- L12 PtCu3 (311) surface, 6.6 Å film: PBEsol work function 4.94 eV
- tetragonal Ni5GaSe2 in I4/mmm, two-dimensional crystal, 1 layer: r2SCAN+rVV10 work function 4.92 eV
- Y2Cr2C3 in C2/m, (010) surface, 6.7 Å film: HSE06 work function 3.44 eV
- hexagonal ScAuGa (11-20) surface in P6_3/mmc, 6.6 Å film: HSE06 work function 4.53 eV
- tetragonal Rh4Pt (110) surface in I4/m, 8.5 Å film: LDA work function 5.07 eV
- VPd6Cu5 in Cmmm, (010) surface, 17.5 Å film: r2SCAN+SOC work function 4.64 eV
- HfAgCuIn, slab model of the (110) surface, about 14 Å thick, with Li for the outermost Ag: HSE06 work function 3.84 eV
- PtAuGa2, slab model of the (110) surface, about 9 Å thick (on the ordered crystal's own axes), with In for the outermost Ga: PBEsol work function 4.08 eV
- monoclinic Ca2Pd2Ga (100) surface in C2/c, 9.5 Å film: HSE06 work function 3.13 eV
- rhombohedral Bi2SbTe (11-20) surface in R-3m, 11.5 Å film: MGGAC work function 4.29 eV
- hexagonal Au5Al (10-10) surface in P-62m, 17.2 Å film: r2SCAN work function 4.87 eV
- Sc3CoCu2 in Cmmm, (010) surface, 13.4 Å film: r2SCAN work function 3.59 eV
- monoclinic Pd3Au4Cu (010) surface in C2/m, 4.0 Å film: r2SCAN+SOC work function 5.32 eV
- MnNiP in P4/nmm, (100) surface, 8.4 Å film: r2SCAN work function 4.58 eV
- orthorhombic Hf2NiC (110) surface in Cmcm, 13.1 Å film: HSE06 work function 3.31 eV
- trigonal MnSbTe in P3m1, two-dimensional crystal, 2 layers: rev-vdW-DF2+SOC (remark: doubtful) work function 4.96 eV